LiYPtSn (space group F-43m) | vdW-DF-cx | frequency of the lowest Γ-point optical mode (negative values denote imaginary frequencies): 121.9 cm^-1
rhombohedral Li₃MoO₃F₃ (space group R3, No. 146), under biaxial strain of +2% in the (0001) plane, other dimensions fixed | DFT-r2SCAN | mean distance to the closest neighbouring atom: 1.907 Å | minimum first-shell coordination distance d_min of F: 1.995 Å | maximum first-shell bond length around fluorine: 2.138 Å
triclinic BeAl₂Te₃Se (space group P1, No. 1), +1.5% uniaxial deformation along [100] | DFT-r2SCAN | frequency of the lowest Γ-point optical mode (negative values denote imaginary frequencies): 78.37 cm^-1 | average electronic part of the relative permittivity: 6.748 | polarization-averaged long-wavelength refractive index: 2.598
NiRhAl2 (space group R3m) | DFT-HSE06 | density of states within about 0.2 eV of the Fermi energy: 0.361 states/eV per atom | Fermi velocity averaged over the Fermi surface: 5.630 10⁵ m/s